DFT results

[vdW-DF2] trigonal AsBr6La6Sb2 [P-31m] (remark: doubtful: it includes the strain energy of another functional's geometry): heat of formation = -1.84 eV/atom
[BEEF-vdW] TaNb2Ru5 [Pbam] (remark: doubtful: it includes the strain energy of another functional's geometry): heat of formation = -0.29 eV/atom
[r2SCAN+SOC] tetragonal CdPbSe4Zn2 [I-4] (remark: doubtful: it includes the strain energy of another functional's geometry): heat of formation = -0.65 eV/atom
[GGA-PBEsol] CaAg6Ga4 [P-6m2]: heat of formation = -0.17 eV/atom
[DFT-LDA] triclinic Ag3Cd2CuGe2Se4Te4 [P1] (remark: doubtful: it includes the strain energy of another functional's geometry): heat of formation = -0.07 eV/atom
[BEEF-vdW] Ba3Ag7In2 [R-3m] (remark: doubtful: it includes the strain energy of another functional's geometry): heat of formation = -0.17 eV/atom
[MACE-MPA-0 (machine-learned potential)] orthorhombic GeNi4Si3Zr3 [Imm2]: heat of formation = -0.84 eV/atom
[HSE] trigonal BeCl6SbTl [P3], isolated sheet, 1 layer (remark: doubtful: it includes the strain energy of another functional's geometry): heat of formation = -1.08 eV/atom
[OFR2] tetragonal IrRu5Si4Ta2 [I4/mmm]: heat of formation = -0.52 eV/atom
[GGA-PBEsol] monoclinic Fe5Ga [C2/m]: heat of formation = -0.09 eV/atom
[DFT-LDA] cubic HgNaPbSb [F-43m]: heat of formation = -0.18 eV/atom
[TPSS] orthorhombic IrMoRe2Ta4 [Pmmm] (remark: doubtful: it includes the strain energy of another functional's geometry): heat of formation = -0.39 eV/atom
[HSE] monoclinic BeI3Rb [C2/m]: heat of formation = -1.16 eV/atom
[rev-vdW-DF2] orthorhombic Ge3S2Se [Ima2]: heat of formation = -0.26 eV/atom
[r²SCAN] CdZn4S3Te2 [Imm2]: heat of formation = -0.74 eV/atom
[r2SCAN+rVV10] cubic Ag3AuBi4Sr4 [P-43m]: heat of formation = -0.68 eV/atom